DFT-PBE gives TaNb2N3 (P-6m2) an enthalpy of formation of -1.14 eV per atom.

MS2 gives VNbTiN3 (P-6m2, No. 187) (P-6m2 order with 14% unlike pairs) (remark: doubtful: it includes the strain energy of another functional's geometry) an enthalpy of formation of -1.25 eV per atom.